DFT results

α-germanium selenide (Pnma, #62) | HSE06+D3 | energy of formation: -0.3 eV/atom; vs lab value: formation enthalpy = -50.3 kJ/mol (298.15 K)
monoclinic Ta2Ag (C2/m, #12) | DFT-r2SCAN | energy of formation: 0.0 eV/atom
trigonal Pd2Cu (P-3m1, #164), nonmagnetic calculation | DFT-r2SCAN | density: 11.00 g/cm³ | cohesive energy: 4.09 eV/atom | states at Fermi level: 1.07 per eV per atom
antifluorite lithium telluride (Fm-3m, #225) | r2SCAN+rVV10 | net moment: 0.0 μB/atom
monoclinic CaMnP4O12 (C2/c, #15) | r2SCAN+U | shear modulus: 27 GPa | Young's modulus: 69 GPa
Cs5Rb10Cu15SbO4(AsO4)9 (Cm), (010) surface | DFT-r2SCAN | ionization energy: 4.8 eV
monoclinic SrCe2O4 (Cc, #9) | DFT-HSE06 | calculated least direct gap: 3.37 eV | calculated band gap with spin-orbit coupling: 3.34 eV
trigonal W4Sb3As3Se8 (P3, #143) | HSE06+D3 | volume: 23 Å³/atom
CsY16Ni14Bi14Te4 (Pm) | r2SCAN+rVV10 | volume: 25 Å³/atom
monoclinic Hf3Si3SbAs2 (C2/m, #12) | DFT-r2SCAN | shear modulus: 92 GPa | Young's modulus: 221 GPa
orthorhombic Cs2LiCuTe2 (Ibam, #72) | r2SCAN+rVV10 | energy of formation: -0.9 eV/atom
hexagonal IrBe (P-6m2, #187) | DFT-r2SCAN | volume: 11 Å³/atom
Ba2PF (R-3m) | G₀W₀@r2SCAN | calculated band gap by G0W0: 2.09 eV
monoclinic CdBe4Te5 (P2_1, #4), (001) slab | r2SCAN+rVV10 | surface energy: 0.5 J/m2
tetragonal Hf5RhGa2 (I4/mcm, #140) | DFT-r2SCAN | energy of formation: -0.5 eV/atom
monoclinic K2Hf3Pd9As3P4 (P2_1/m, #11), (001) slab | r2SCAN+rVV10 | surface energy: 0.9 J/m2